Computed values

dangling bond on a germanium atom with two Ge and one O nearest neighbors, in the vicinity of the GeO2/Ge(001) interface, 0.9 Å into the Ge from interface 1, total charge 0, reaction: Ge-H + NH3 → Ge-NH2 + H2 by r²SCAN (remark: one path at one site in one model; the bonds that change differ from those named; an end point may not be fully relaxed; may include a change elsewhere in the stack; more than one step, with one saddle converged; not checked against measurements) → energy of the activated complex (ref. charge-neutral passivated site alone and free NH3) 1.87 eV